DFT results

silicon (Si), pair made of the C interstitial and substitutional Al (C_i–Al_Si), charge 0, spin 1/2, about C2v symmetry, nucleus: Si with 4 Si at 2.35 to 2.36 Å, 8.95 Å from the atom with the most spin, mean of 4 alike by DD-PBE0 on HSE06 geometries (remark: rough, as it's sensitive to the k-mesh; the isotropic part lacks core polarization) → isotropic hyperfine constant a(²⁹Si) -5.13 MHz, anisotropic HF interaction constant b for ²⁹Si (defined by A∥ = a + 2b) -0.23 MHz